First-principles data

crystal  symmetry  theory  conduction-band effective mass [m₀]
K2ZrSe3  #63  r2SCAN+rVV10  0.68
Na3MnRh3S8  #166  DFT-r2SCAN  0.84